DFT results

HISS gives a sheet of CaMnCl6 [C2] (2 layers) an ionization energy of 9.29 eV.
DFT-LDA predicts that a slab cut parallel to the (010) plane of lithium thallium chloride Li<sub>2</sub>TlCl<sub>3</sub> (≈8-Å-thick layer with the outermost Tl substituted by In, indices in the ordered crystal's lattice basis) has an ionization energy of 6.42 eV.
r2SCAN+rVV10 predicts that a (001)-oriented surface of bismuth indium oxide BiInO<sub>3</sub> [Pnma, no. 62] (slab thickness = 8.4 Å) has an ionization energy of 5.49 eV.
HSEsol gives a (110)-oriented surface of Gd<sub>2</sub>Ge<sub>2</sub>O<sub>7</sub> [C2/m, no. 12] (slab thickness = 16.6 Å) an ionization energy of 7.44 eV.
DFT (r2SCAN) gives a (001)-oriented surface of gallium vanadium oxide GaVO<sub>4</sub> [C2/m, no. 12] (slab thickness = 6.2 Å) an ionization energy of 7.25 eV.
LDA+U predicts that a sheet of FePb2C6N6 [P-3] (2 layers) has an ionization energy of 5.07 eV.
hybrid DFT (HSE06) predicts that a (11-20)-oriented surface of potassium iridium fluoride KIrF<sub>6</sub> [R-3m, no. 166] (slab thickness = 7.6 Å) has an ionization energy of 8.59 eV.
hybrid DFT (HSE06) predicts that a (10-11)-oriented surface of barium aluminum titanium oxide BaAl<sub>2</sub>Ti<sub>2</sub>O<sub>8</sub> [P-3, no. 147] (slab thickness = 4.1 Å) has an ionization energy of 7.47 eV.
TASK gives a sheet of ZrSnSSe3 [Pmn21] (1 layer) an ionization energy of 6.32 eV.
PBEsol+D3(BJ) gives a (100)-oriented surface of Ga<sub>3</sub>Al<sub>2</sub>As<sub>2</sub>Sb<sub>3</sub> [I-4m2, no. 119] (slab thickness = 8.4 Å) (remark: doubtful: the cells may differ in a second way, such as a distortion that only some of them made, so their differences needn't come from the stated change) an ionization energy of 4.63 eV.
SCAN+rVV10 gives a slab cut parallel to the (010) plane of LaPTe (approximately 8 Å thick, indexed in the unit cell of the ordered structure) an ionization energy of 4.44 eV.
DFT-LDA gives a (101)-oriented surface of copper zinc bromide Cu<sub>2</sub>ZnBr<sub>4</sub> [I-42m, no. 121] (slab thickness = 5.0 Å) an ionization energy of 5.64 eV.
hybrid DFT (HSE06) gives the (11-20) surface of NaRhSe2 [R-3m] (7.6 Å film) an ionization energy of 4.84 eV.
BEEF-vdW predicts that a (010)-oriented surface of lithium niobium oxide Li<sub>2</sub>NbO<sub>3</sub> [C2/m, no. 12] (slab thickness = 13.2 Å) has an ionization energy of 4.23 eV.
hybrid DFT (HSE06) predicts that V<sub>Cl</sub> (q = 0) in a sheet of TeAsCl (supercell size: 36 atoms) (remark: doubtful) has an ionization energy of 5.79 eV.
DFT (r2SCAN) predicts that a (100)-oriented surface of AlB<sub>2</sub>PAs<sub>2</sub> [Imm2, no. 44] (slab thickness = 3.5 Å) has an ionization energy of 5.80 eV.
LAK predicts that a (001)-oriented surface of barium tin oxide BaSn<sub>2</sub>O<sub>3</sub> [Imma, no. 74] (slab thickness = 15.4 Å) has an ionization energy of 4.40 eV.
DFT (r2SCAN) gives a (110)-oriented surface of Sr-Ca-Sn compound SrCaSn [F-43m, no. 216] (slab thickness = 13.6 Å) an ionization energy of 3.33 eV.
DFT (PBEsol) predicts that a (100)-oriented surface of Mg<sub>2</sub>SnSiAs<sub>4</sub> [I-4, no. 82] (slab thickness = 9.0 Å) has an ionization energy of 4.82 eV.
r2SCAN+rVV10 gives the (001) surface of NaFeGe2O6 [C2/c] (7.9 Å film) (remark: not the ground state) an ionization energy of 6.56 eV.
WC predicts that a slab cut parallel to the (010) plane of Ba-In-Bi compound Ba<sub>3</sub>In<sub>2</sub>Bi<sub>4</sub> (≈7-Å-thick layer with the outermost In substituted by Al, indices in the ordered crystal's lattice basis) has an ionization energy of 3.22 eV.
HISS gives the (11-20) surface of CsNaPH [P3m1] (10.2 Å film) an ionization energy of 3.33 eV.
DFT (r2SCAN) gives a (010)-oriented surface of CsAsH [C2/m, no. 12] (slab thickness = 5.6 Å) an ionization energy of 1.61 eV.
AM05 gives a (101)-oriented surface of Ge<sub>2</sub>Si [I4<sub>1</sub>/amd, no. 141] (3.9 Å thick hydrogen-passivated film) an ionization energy of 4.79 eV.
PBEsol+D3 predicts that a free-standing 2D crystal of gold gallium telluride AuGaTe<sub>2</sub> [Ibam, no. 72] (N = 2 layers) has an ionization energy of 5.10 eV.
DFT (PBEsol) gives a (010)-oriented surface of magnesium cadmium selenide MgCd<sub>2</sub>Se<sub>3</sub> [Imm2, no. 44] (slab thickness = 6.4 Å) an ionization energy of 5.93 eV.
HSE12+SOC predicts that a (010)-oriented surface of Pb<sub>3</sub>SnSSe<sub>3</sub> [Cm, no. 8] (slab thickness = 4.2 Å) has an ionization energy of 5.28 eV.
rVV10 gives a free-standing 2D crystal of Mo<sub>2</sub>S<sub>2</sub>SeTe [Pm, no. 6] (number of layers: 1) (remark: doubtful) an ionization energy of 5.22 eV.
DFT (r2SCAN) predicts that a (100)-oriented surface of yttrium scandium indium nitride Y<sub>3</sub>Sc<sub>2</sub>InN<sub>6</sub> [C2/m, no. 12] (slab thickness = 10.0 Å) has an ionization energy of 3.25 eV.
SCAN+rVV10 predicts that the (010) surface of KNaC2 [Pnma] (5.4 Å film) has an ionization energy of 4.31 eV.
hybrid DFT (HSE06) gives a (10-11)-oriented surface of barium bismuth oxide BaBi<sub>2</sub>O<sub>6</sub> [P-31m, no. 162] (slab thickness = 7.4 Å) an ionization energy of 7.61 eV.
hybrid DFT (HSE06) gives a (001)-oriented surface of Li<sub>4</sub>SeO<sub>5</sub> [C2/c, no. 15] (slab thickness = 11.6 Å) an ionization energy of 6.63 eV.